Calculations on Ru3NiCr [No. 11] with r2SCAN meta-GGA yield a ΔEf of 0.07 eV per atom.

With r2SCAN meta-GGA, we obtain for IrRh2Fe [No. 119] an occupation n_3d per Fe atom of 6.5, a mean energy of the filled iron 3d states measured from the Fermi level of -3.53 eV, an occupation n_4d per Rh atom of 8.2, a mean energy of the filled rhodium 4d states measured from the Fermi level of -3.15 eV, an occupation n_5d per Ir atom of 7.9 and a mean energy of the filled iridium 5d states measured from the Fermi level of -3.35 eV.